rev-vdW-DF2 predicts that MoOBr4 on a tetragonal MoSi2(110) surface terminated by both Mo and Si atoms has a molybdenum–oxygen bond length in the adsorbate of 1.84 angstrom.